First-principles data

r²SCAN run on La2Rh2SiGeN2 in Imma, orthorhombic finished: longest distance from Si to its first shell of neighbours = 1.766 Å
r²SCAN run on Zr2PtNiSi4 in Cmc21, orthorhombic, +2.25% biaxial strain in the (001) plane finished: longest distance from Si to its first shell of neighbours = 3.094 Å, strain normal to the (001) plane = -1.950 %